{"compound": "gaseous AsBr3", "system": "name: arsenic tribromide", "method": "binary-encounter-Bethe (BEB) theory on G0W0 levels//ωB97X-D3(BJ)", "remark": "not checked against measurements", "electron-impact TICS at 100 eV [Å²]": 15.4, "electron-impact TICS at 200 eV [Å²]": 11.3, "electron-impact TICS at 500 eV [Å²]": 6.27, "electron-impact TICS at 1000 eV [Å²]": 3.70}
{"compound": "AlN(10-10) passivated with one NH₂ group on every outermost Al and one H atom on every outermost N", "system": "band of the rock of NH2 bonded to Al and Hf (mixed with the antisymmetric Al-N stretch of NH bonded to three Al; one mode per cell) at the reacting site after the step N-H* + N-Hf(NH2)3* → (N)2Hf(NH2)2* + NH3 (earlier: HfCl4 binds at N-H and loses Cl as HCl, then NH3 replaces the grafted group's Cl with NH2, releasing HCl (three times)), 0.9 nm² cell", "method": "PBEsol", "remark": "not checked against measurements; the product may have lower forms", "out-of-plane IR intensity per cell [km/mol]": 0.1}
{"compound": "the reactant complex of the gas-phase ligand exchange SnH(CH3)3 + BH3 → SnH2(CH3)2 + BH2CH3", "system": "singlet", "method": "ωB97X-D3(BJ)", "Sn–C distance (bond broken in the reaction) [angstrom]": 2.12, "Mayer bond order for the tin–carbon bond that undergoes cleavage in the reaction": 1.09, "B–H distance (bond broken in the reaction) [angstrom]": 1.23, "Mayer bond order for the boron–hydrogen bond that undergoes cleavage in the reaction": 0.77, "Sn-H internuclear distance for the bond formed in going from reactants to products [angstrom]": 2.22, "Mayer bond order (MBO) of the Sn–H bond created during the reaction": 0.18}
{"compound": "SiHCl₃* → SiHCl₂* + Cl* on Si-terminated TaSi₂(10-12) with 7.9 Cl nm⁻² preadsorbed", "system": "1.53 nm² cell", "method": "harmonic transition-state theory on RPBE//rev-vdW-DF2", "remark": "the layer has a lower arrangement that the search missed; the surface itself rearranges; counts from the reactant's rearranged layer; the top may be too high, as its layer is in a higher form than the reactant's; may include a further rebuilding of the surface; may be too fast, as any rise to the separated fragments isn't counted", "log10 γ (reaction probability per gas-phase collision with the surface, no blocking by the layer, 300 °C)": -31.7}
{"compound": "fluorinated (-111) surface of monoclinic HfO₂ with 18.3 fluorine atoms per square nanometer", "system": "recoil ejection of F from the surface, kick 50° from the outward normal at a random open azimuth to the F atom, which has 1 F-Hf bond to the surface and is outermost, 1.31 nm² cell at 0 K, one trajectory after a recoil of 11.14 eV", "method": "r2SCAN molecular dynamics", "normal translational energy En of F at time 7.96 fs [eV]": 3.12, "normal translational energy En of F at time 18.35 fs [eV]": 1.97, "normal translational energy En of F at time 30.29 fs [eV]": 1.53, "normal translational energy En of F at time 43.11 fs [eV]": 1.35, "normal translational energy En of F at time 57.76 fs [eV]": 1.20}
{"compound": "isolated niobium atom adsorbed on the graphene basal plane", "system": "unreacted with the surface", "method": "rev-vdW-DF2", "remark": "the same calculation in r2SCAN+rVV10 missed its lab check; the program warned about an electronic state", "energy released on adsorbing a free atom from vacuum (positive if exothermic) [eV]": 1.67}
{"compound": "MoF adsorbed on Si-terminated Mo3Si(110) precovered with 5.9 F per nm²", "system": "1.35 nm² cell", "method": "optB88-vdW//rev-vdW-DF2", "remark": "the same calculation in rev-vdW-DF2 missed its lab check on clean surfaces; the layer rearranges into a higher form than its reference, and a lower one may exist", "formation energy relative to Mo(s), HF(g) and H₂(g) [eV]": 0.20, "change in adsorption energy relative to the clean surface (positive = weaker binding) [eV]": 0.74}
{"compound": "BP:C (F-43m, [C] = 2.7×10²¹ cm⁻³, 6.25% of the P sublattice)", "system": "periodic array of neutral dopants, at the undoped r2SCAN lattice, no spin-orbit coupling", "method": "r2SCAN", "remark": "the same calculation in HSE06 missed its lab check", "theoretical Δ(EC − EV) of the pristine host with the same density p of jellium-compensated holes [eV]": 0.039, "optical effective mass of the undoped host with the same number of holes in a jellium background [m₀]": 0.448, "ħω_p (unscreened, undoped host with jellium background, equal hole density) [eV]": 2.87}
{"compound": "germanium-I", "system": "C(Ge)–C(Ge) center, net spin 0 μB at charge 0 and 1 μB at charge -1", "method": "HISS", "remark": "a lower electronic state was found; the pair isn't bound at some charges; one vibration describes it poorly; such barriers missed their lab check, and real ones can be far lower", "classical barrier to hole trapping by the defect in charge state -1, from configuration-coordinate curves [eV]": 0.22}
{"compound": "a-InGaO (In:Ga = 3:1)", "system": "In atom (bonded to 6 O; 3.80 Å from the defect) at an O vacancy with one H 2.3 Å away (charge -1; as H on metal; the missing O was bonded to 3 In; the metals nearest to the vacant site are In at 1.3 Å, In at 2.0 Å, In at 2.5 Å, In at 3.7 Å and In at 3.8 Å)", "method": "r2SCAN", "remark": "not checked against measurements; a learned potential made the glass; the structure isn't a minimum in HSE06; it may ionize in a larger cell; metals trap two of the electrons, and in HSE06 such forms are almost never as stable as charge +1; without the cell's charged background, about 0.2 eV higher per unit of positive charge; with the core hole its sign may differ", "initial-state In 1s core-level shift (CLS) from the mean In binding energy in the defect-free film [eV]": -0.08, "In 1s BE shift (initial state only, same atom, defective minus pristine) [eV]": -0.09}
{"compound": "monoclinic gallia", "system": "Ca(Ga)–N(O) center, charge +3, spin 1/2, on the O site with 3 Ga at a mean 1.91 Å and the Ga site with 6 O at a mean 2.00 Å, about C1 symmetry", "method": "PBEsol on HSE06 geometries", "net unpaired spin on all calcium atoms combined [electrons]": 0.00, "net unpaired spin on all gallium atoms combined [electrons]": 0.05, "net unpaired spin on all nitrogen atoms combined [electrons]": 0.57, "net unpaired spin on all oxygen atoms combined [electrons]": 0.38}
{"compound": "gaseous BH(tBu)2", "system": "name: bis(tert-butyl)borane", "method": "ωB97X-D3(BJ)", "distance between the central B atom and a coordinating H atom [angstrom]": 1.210, "distance between the central B atom and a coordinating C atom [angstrom]": 1.580, "C–B–C angle [degrees]": 132, "C-B-H bond angle [degrees]": 114}
{"compound": "α-cristobalite SiO₂(101) surface with 4.9 single silanol groups per nm²", "system": "band of the O-H stretch of weakly hydrogen-bonded OH bonded to Si (one mode per cell) at the reacting site after the step O-SiMe3* + GaMe3 → O-GaMe2* + SiMe4 (earlier: SiMe3(NMe2) binds at O-H and loses NMe2 as HNMe2), 1.6 nm² cell", "method": "r2SCAN+rVV10", "remark": "such values missed their lab check in r2SCAN+rVV10; the product may have lower forms", "harmonic wavenumber [cm⁻¹]": 3646, "vibrational wavenumber in the harmonic approximation with hydrogen exchanged for deuterium [cm⁻¹]": 2657}
{"compound": "wurtzite GaN", "space_group": "P63mc", "system": "Sn on Ga's site next to interstitial F, charge +1, spin 1/2, about C1 symmetry, nucleus: Sn with 4 N at 2.05 to 2.07 Å and 1 F at 2.23 Å, part of the defect, 4.08 Å from the atom with the most spin", "method": "DD-PBE0 on HSE06 geometries", "remark": "the isotropic part lacks core polarization", "¹¹⁹Sn isotropic hyperfine parameter [MHz]": 13.5, "¹¹⁹Sn dipolar hyperfine coupling T (A∥ = a_iso + 2T) [MHz]": -1.12}
{"compound": "a Si dangling bond (backed by two O and one Si) with B in place of the Si near the interface of SiO2 on Si(111)", "system": "1.4 Å into the amorphous SiO2 from interface 1", "method": "HSE06", "remark": "one site in one model; shallow levels aren't counted", "defect charge stable across the Si bandgap [e]": 0.00}
{"compound": "a-InGaO (In:Ga = 1:5)", "system": "O atom (bonded to 1 In and 2 Ga; 3.68 Å from the defect) at an O vacancy (charge +2; the missing O was bonded to 3 Ga; nearest metals Ga at 2.1 Å, Ga at 2.3 Å, Ga at 2.7 Å, Ga at 2.7 Å and Ga at 3.8 Å)", "method": "r2SCAN", "remark": "such values missed their lab check; a learned potential made the glass", "¹⁷O C_Q [MHz]": -4.41, "EFG asymmetry parameter η": 0.59}
{"compound": "AlH(CH₃)₂(a) → Al(CH₃)₂(a) + H(a) on Al-terminated Al₃Ta(110) predosed to a coverage of 8.6 Cl atoms/nm²", "system": "1.4 nm² cell", "method": "r2SCAN+rVV10//rev-vdW-DF2", "remark": "the same calculation in rev-vdW-DF2 missed its lab check on clean surfaces' barriers; the layer has a lower arrangement that the search missed; the surface itself rearranges; counts from the reactant's rearranged layer; may include a further rebuilding of the surface; the barrier may be too low, as DFT didn't follow the whole path", "transition-state energy referenced to the vapour-phase reactant [eV]": -1.32}
{"compound": "a bilayer of SnSSe (S-Sn-Se from the bottom) on GaSe in AbbA AbC stacking", "system": "sites lettered from the bottom, anions in capitals, strained to a common lattice", "method": "optB86b-vdW", "remark": "not checked against measurements; sensitive to the choice of valence shells", "total energy with respect to AbbA BcA stacking [meV per unit cell]": 83.70, "spacing of the atomic planes bounding the van der Waals gap [angstrom]": 3.738}
{"compound": "amorphous In-Ga-Zn oxide (In:Ga:Zn = 3:1:1)", "system": "Ga atom (neighbours O at 1.82, 1.82 and 1.91 Å; H at 1.56 Å; nearest metal In at 3.01 Å; 1.56 Å from the defect) at an O vacancy holding one H (charge +1; as H on metal; the missing O was bonded to 2 In, 1 Ga and 1 Zn; nearest metals Ga at 1.7 Å, In at 2.2 Å, In at 2.3 Å, Zn at 2.7 Å and Ga at 3.2 Å)", "method": "r2SCAN", "remark": "such values missed their lab check; a learned potential made the glass; includes a lasting rearrangement of the glass", "quadrupole interaction constant C_Q of the ⁷¹Ga nucleus [MHz]": 23.6, "EFG asymmetry parameter η": 0.48}
{"compound": "ordered Hf₀.₅Zr₀.₅O₂", "space_group": "Cmmm, #65", "system": "Auᵢ, with the pure elements as reservoirs", "method": "r2SCAN with HSE06 band edges", "remark": "a lower state may be missing; not checked against measurements", "defect formation energy at mid-gap [eV]": 4.71, "most stable charge state with the Fermi level at midgap [e]": 1}
{"compound": "aqueous cleavage of the B-O bond of B(OH)2-OPO(OH)2 (a cluster model of borophosphosilicate glass) by H3PO4", "system": "3 further explicit waters, etchant at 1 mol/L, associative path", "method": "PBE0-D3(BJ)/SMD//B3LYP-D4", "remark": "this method missed its lab check; a lower path may exist", "Gibbs free energy barrier at 25 °C (largest rise from the reactants or any preceding minimum) [kJ mol⁻¹]": 24.7, "log10 of the reaction rate per bond in 1/s from the Eyring equation at 25 °C with 1 M etchant": 8.5}
{"compound": "amorphous In-Zn oxide (In:Zn = 1:2)", "system": "Zn atom (bonded to 4 O; 3.24 Å from the defect) at an O vacancy (charge +2; the missing O was bonded to 2 In and 2 Zn; nearest metals In at 2.4 Å, Zn at 2.5 Å, Zn at 2.7 Å, In at 2.8 Å and Zn at 2.9 Å)", "method": "r2SCAN", "remark": "not checked against measurements; a learned potential made the glass; includes a lasting rearrangement of the glass; without the cell's charged background, about 0.2 eV higher per unit of positive charge; with the core hole its sign may differ", "initial-state Zn 1s core-level shift (CLS) from the mean Zn binding energy in the defect-free film [eV]": 0.00, "Zn 1s BE shift (initial state only, same atom, defective minus pristine) [eV]": -0.17}
{"compound": "gas-phase protolytic ligand exchange between AlH(CH₃)₂ and (CH₃)₃CNH₂ forming Al((CH₃)₃CNH)(CH₃)₂ and H₂", "method": "ωB97X-D3(BJ)", "ΔS‡ (298 K, 1 bar, singlet path, vs. separated reactants) [J/(mol K)]": -180.3, "ΔZPVE from the separated reactants to the singlet TS [kJ mol⁻¹]": -3.6}
{"compound": "MoF₆(ads) → MoF₅(ads) + F(ads) on Mo(110) at an Al precoverage of 14.3 nm⁻²", "system": "1.12 nm² cell", "method": "harmonic transition-state theory on RPBE//rev-vdW-DF2", "remark": "the saddle is mainly another motion than the bond's breaking; may be too fast, as any rise to the separated fragments isn't counted", "log10 of the fraction of gas-phase collisions with the surface that lead to reaction at 300 °C": 0.0}